Compound; Case; Method; Remark; Result
amorphous gallium-zinc oxide (2:1 Ga:Zn); "Ga atom (bonded to 4 O; 3.86 Å from the defect) at an O vacancy (charge +2; the missing O was bonded to 2 Ga and 1 Zn; nearest metals Zn at 2.2 Å, Ga at 2.9 Å, Ga at 3.4 Å, Ga at 3.4 Å and Zn at 3.4 Å)"; HSE06 on r²SCAN geometries; "such values missed their lab check; a learned potential made the glass; includes a lasting rearrangement of the glass"; quadrupole coupling C_Q of ⁷¹Ga -23.4 MHz
gaseous Ga(C5Me5)Me2; name: dimethyl(pentamethylcyclopentadienyl)gallium; binary-encounter-Bethe (BEB) theory on G0W0 levels//ωB97X-D3(BJ); this method missed its lab check; peak total electron-impact ionization cross section 37.3 Å²